compound, system, theory, remark, defect-to-DW binding energy (positive means attraction) [eV], magnitude of the defect energy difference between the two domains [eV]
"lead vacancy point defect sitting on the 180° wall between ferroelectric domains, wall plane (110), in the tetragonal phase of PbTiO3", "with a and b clamped to SrTiO3, charge -2, defect at (0, 0, 0) of the non-polar parent's cell, one defect per 91 Å² of wall", PBEsol on r2SCAN+rVV10 geometries, "not checked against measurements; uncorrected for its images' field, which can attract the wall", 0.100, 0.000
vacancy of oxygen at the 180-degree domain wall on (010) in polar orthorhombic (Pca21) HfO2, "with the tetragonal pattern reversed and the polar layers in register, which is locally Pbca, charge 0, defect at (0.25, 0.25, 0.25) of the non-polar parent's cell, 4-fold O site, one defect per 53 Å² of wall", PBEsol on r2SCAN+rVV10 geometries, not checked against measurements, 0.012, 0.000
Lu in place of Ga at the 180° domain wall on (21-30) in wurtzite GaN, "an IDB* with a kink every 2½ cells, whose step moves those kinks, charge 0, one defect per 87 Å² of wall", PBEsol on r2SCAN+rVV10 geometries, not checked against measurements, 0.098, 0.000
Si_Zn at the 180° (21-30) domain wall in wurtzite ZnO, "an IDB* with a kink every 2½ cells, whose step moves those kinks, charge +2, one defect per 89 Å² of wall", r2SCAN on r2SCAN+rVV10 geometries, "not checked against measurements; uncorrected for its images' field, which can attract the wall", 0.187, 0.000
"wurtzite AlN with Y on an Al site and O on an N site, paired, at the 180° domain wall on (10-10)", "the zigzag inversion boundary IDB*, charge +1, defect at (0.333, 0.667, 0) and (0.333, 0.667, -0.5) of the non-polar parent's cell, one defect per 93 Å² of wall", r2SCAN on r2SCAN+rVV10 geometries, "not checked against measurements; uncorrected for its images' field, which can attract the wall", -0.003, 0.374
Mg-for-Li substitution at a (11-20)-plane 180° domain wall in the R3c phase of LiNbO3, "the Y wall, charge +1, defect at (0.25, 0.25, 0.25) of the non-polar parent's rhombohedral cell, one defect per 82 Å² of wall", HSE06 on r2SCAN+rVV10 geometries, "not checked against measurements; uncorrected for its images' field, which can attract the wall", 0.004, 0.001
hydrogen ion (proton) bound to O at the 180° ferroelectric domain wall on (100) in polar orthorhombic (Pca2₁) HfO2, "with the tetragonal pattern reversed and the polar layers in register, charge +1, defect at (0.25, 0.75, 0.25) of the non-polar parent's cell, 3-fold O site, one defect per 51 Å² of wall", r2SCAN+rVV10, "not checked against measurements; uncorrected for its images' field, which can attract the wall", 0.348, 0.001
Al_Hf–V_O complex at the 180° (010) domain wall in orthorhombic Pca2_1 HfO2, "with the tetragonal pattern kept and the polar layers in register, charge +1, defect at (0, 0, 0) and (0.25, -0.25, -0.25) of the non-polar parent's cell, 3-fold O site, one defect per 53 Å² of wall", r2SCAN on r2SCAN+rVV10 geometries, "not checked against measurements; uncorrected for its images' field, which can attract the wall", 0.260, 0.141